Relaxed structures from a DFT study of the reaction Al(CH3)2Cl* → Al(CH3)2* + Cl* on Al/Rh-terminated RhAl(110) precovered with 7.9 CH3 per nm²

They can include metastable forms and reference structures, such as a clean host or a free molecule. Learned potentials proposed many of the starting structures, and made any amorphous part.

A slab (Al32C8H24Rh32), relaxed in rev-vdW-DF2 with the first 32 atoms held:
96
Lattice="10.3569 0 0 -3.4523 9.7646 0 0 0 25" pbc="T T F"
Rh 0.863 1.221 6
Al 3.452 1.221 6
Rh 6.042 1.221 6
Al 8.631 1.221 6
Al 0 3.662 6
Rh 2.589 3.662 6
Al 5.178 3.662 6
Rh 7.768 3.662 6
Rh -0.863 6.103 6
Al 1.726 6.103 6
Rh 4.315 6.103 6
Al 6.905 6.103 6
Al -1.726 8.544 6
Rh 0.863 8.544 6
Al 3.452 8.544 6
Rh 6.042 8.544 6
Al 0 0 8.114
Rh 2.589 0 8.114
Al 5.178 0 8.114
Rh 7.768 0 8.114
Rh -0.863 2.441 8.114
Al 1.726 2.441 8.114
Rh 4.315 2.441 8.114
Al 6.905 2.441 8.114
Al -1.726 4.882 8.114
Rh 0.863 4.882 8.114
Al 3.452 4.882 8.114
Rh 6.042 4.882 8.114
Rh -2.589 7.324 8.114
Al 0 7.324 8.114
Rh 2.589 7.324 8.114
Al 5.179 7.324 8.114
Rh 0.877 1.213 10.2
Rh 6.032 1.234 10.191
Al 8.625 1.214 10.219
Rh 7.776 3.647 10.198
Rh 2.584 3.663 10.213
Rh -0.905 6.121 10.232
Al 1.729 6.084 10.218
Rh 4.317 6.092 10.18
Al 6.914 6.12 10.226
Rh 0.848 8.536 10.167
Al 3.445 8.541 10.218
Rh 6.058 8.547 10.178
Al 3.443 1.263 10.254
Al 0.025 3.635 10.291
Al 5.177 3.693 10.255
Al -1.722 8.557 10.273
Rh 4.278 2.572 12.24
Rh 0.942 4.891 12.247
Rh 6.057 5.02 12.214
Rh 2.584 7.3 12.192
Rh 4.284 9.749 12.2
Rh 2.663 0.08 12.281
Rh 9.399 2.31 12.307
Al 5.112 7.361 12.29
Al 1.709 9.739 12.325
Al 0.054 0 12.355
Al -1.678 4.794 12.352
Al -0.003 7.332 12.379
Rh -2.583 7.405 12.354
Al 6.837 2.438 12.461
Al 3.51 4.939 12.93
Al 1.671 2.481 12.986
C 7.685 5.338 14.138
C 5.747 2.439 14.245
C 0.685 6.42 14.158
C 7.199 8.459 14.247
C 0.225 9.661 14.243
H 0.779 5.319 14.34
C 8.877 1.81 14.377
H 4.643 2.541 14.366
H 6.604 5.232 14.372
H 1.303 9.447 14.441
H 8.274 0.894 14.536
H 6.794 9.471 14.467
H 8.193 4.485 14.626
H 1.558 6.881 14.64
H 6.018 1.494 14.739
H 8.023 6.24 14.655
H -0.216 6.711 14.726
H 6.448 7.785 14.688
H -0.288 8.833 14.748
H 3.458 0.826 14.771
H 6.156 3.275 14.827
H -2.224 8.414 14.823
H -0.532 1.669 14.906
H 8.333 2.622 14.876
C 3.745 5.322 14.91
C 1.72 2.528 15.013
H 3.979 6.388 15.072
H 4.579 4.739 15.333
H 2.716 2.795 15.397
H 1.008 3.277 15.399
H 1.45 1.553 15.455
H 2.851 5.085 15.505
